DFT results

## cubic MgTaIrZn intermetallic (#216)
DFT (r2SCAN) results
calculated gap between filled and empty levels: 0.090 eV

## MgHg6Te7 (Cm), Se substituting for Te (site 7 of 7), 1 in 21
hybrid DFT (HSE06) results
calculated gap between filled and empty levels: 0.148 eV

## InGa3Te3Se (P3m1), Bi substituting for Se, 1 in 4
rev-vdW-DF2 results
calculated gap between filled and empty levels: 0.000 eV

## Ge11Si (C2), In substituting for Si, 1 in 4
DFT (PBEsol) results
calculated gap between filled and empty levels: 0.000 eV

## orthorhombic indium monosulfide, substitutional Zn on the S site, 1 out of 16
hybrid DFT (HSE06) results
remark: doubtful
calculated gap between filled and empty levels: 0.000 eV

## trigonal ordered In<sub>0.75</sub>Ga<sub>0.25</sub>P<sub>0.5</sub>Sb<sub>0.5</sub> (#156), substitutional Sn on the In site (next to 3 P and 1 Sb), with 16.7% tin
PBE0 results
calculated gap between filled and empty levels: 0.000 eV

## Na2H4AlO4Cl (P4/nmm), neutral Al vacancy, 48-atom cell
DD-RSH-CAM results
calculated gap between filled and empty levels: 7.129 eV
net spin moment of the cell: 1 μB
largest spin moment on one atom: 0.385 μB

## hexagonal WSi2 (P6222), Zr substituting for W, 11.1% Zr
hybrid DFT (HSE06) results
calculated gap between filled and empty levels: 0.035 eV

## tetragonal lanthanum platinum germanide (La<sub>8</sub>PtGe<sub>5</sub>) (#82)
hybrid DFT (HSE06) results
calculated gap between filled and empty levels: 0.000 eV

## stannite Cu<sub>2</sub>CdSiTe<sub>4</sub> (#121), substitutional Se on the Cu site, 1 out of 8
hybrid DFT (HSE06) results
calculated gap between filled and empty levels: 0.546 eV
net spin moment of the cell: 1 μB
largest spin moment on one atom: 0.298 μB

## orthorhombic Si<sub>6</sub>CGe<sub>5</sub> (#21), neutral native Ge interstitial, calculated in a cell of 24 atoms
hybrid DFT (HSE06) results
calculated gap between filled and empty levels: 0.000 eV

## tetragonal AgIn<sub>2</sub>AsS<sub>2</sub> (#119), substitutional Te on the As site, 1 out of 5
DFT (PBEsol) results
calculated gap between filled and empty levels: 0.000 eV